When CHCHC(O)CHC(a) → CCHC(O)CHC(a) + H(a) on the Ru(0001) facet is calculated with harmonic transition-state theory on RPBE//rev-vdW-DF2, the log10 of the forward rate constant in s⁻¹ (200 °C) is 11.1, the log10 of the forward rate constant in s⁻¹ (300 °C) is 11.5, the log10 of the forward rate constant in s⁻¹ (400 °C) is 11.8 and the log10 of the backward rate constant in s⁻¹ (300 °C, per site at unit coverages) is 8.4.
When an ordered monolayer of the carboxylic acid C11H5F17O2 (R-COOH → RCOO* + H*, R = 1H,1H,2H,2H-perfluorodecyl, H* on a surface anion) on bare m-HfO2(001) surface is calculated with optB88-vdW on rev-vdW-DF2 geometries (remark: this kind of calculation missed its lab check; at one density or more, includes a rearrangement of the surface), the packing density with the lowest energy per molecule (out of 1.9, 2.53 and 3.79) is 1.90 molecules/nm².
We ran r2SCAN ΔSCF on r2SCAN+rVV10 geometries on a C atom (in C6H15InN; bonded to 2 H, C and In) of reacted (3-dimethylaminopropyl)dimethylindium (split into C6H15InN (on O) and CH3 (on In)) on bare amorphous InGaZnO4 (coverage 0.86 per nm²) (remark: its lab check passed, but had no case like this; one small patch, and a learned potential made the glass; other products may be lower) and found that its core-level C 1s binding energy (from the vacuum level of the adsorbate-free surface, calibrated to one measured line) is 289.62 eV.
We ran RPBE-D3//r2SCAN+rVV10 on SiH2Me2 adsorbed on α-cristobalite SiO2(101) with 4.9 single silanols per nm² (coverage 0.61 per nm², intact) (remark: the same calculation in r2SCAN+rVV10 missed its lab check) and found that its adsorption energy (negative if bound) is -0.37 eV.
We ran r2SCAN + Boltzmann transport with a constant mean free path on Al3Ni in No. 62 (r2SCAN structure, axes c < a < b) (remark: this method missed its lab check; a component's sign depends on the scattering that is assumed) and found that its ordinary weak-field Hall coefficient at 295 K (negative if electron-like) (field along a) is 6.73 ×10⁻¹⁰ m³/C, its ordinary weak-field Hall coefficient at 295 K (negative if electron-like) (field along b) is 1.92 ×10⁻¹⁰ m³/C, its ordinary weak-field Hall coefficient at 295 K (negative if electron-like) (field along c) is 3.29 ×10⁻¹⁰ m³/C and its ordinary weak-field Hall coefficient at 295 K (negative if electron-like) (averaged over directions) is 3.98 ×10⁻¹⁰ m³/C.
We ran LAK on r2SCAN geometries on an O atom (bonded to 3 In and 1 Ga; 3.44 Å from the defect) at interstitial H (charge -1; as a hydroxyl; nearest metals In at 2.4 Å, In at 2.5 Å, Ga at 2.8 Å, In at 2.9 Å and In at 3.0 Å) in amorphous indium gallium oxide with an atomic In:Ga ratio of 1:1 (remark: such values missed their lab check; a learned potential made the glass; it may ionize in a larger cell; metals trap two of the electrons, and in HSE06 such forms are almost never as stable as charge +1; includes a lasting rearrangement of the glass) and found that its quadrupole coupling C_Q of ¹⁷O is 2.05 MHz.
When 5-atom Ti cluster on clean Si(100), p(2×2) asymmetric-dimer reconstruction (lowest form found, unreacted with the surface) is calculated with rev-vdW-DF2 (remark: the same calculation in r2SCAN+rVV10 missed its lab check; may include a change of the surface itself; an atom lies within the surface; a larger cell may hold a lower, longer shape; rests on an intact structure that is metastable against reacting with the surface; the flat form isn't level), the energy to detach one atom as an isolated adatom is -0.35 eV.
We ran DD-PBE0 on r2SCAN+rVV10 geometries on rutile TiO2 with 1 Al for Ti and 1 Ta for Ti in 16 formula units (lowest arrangement found, stress-free, space group Fmmm) (remark: not checked against measurements) and found that its calculated band gap is 3.1 eV.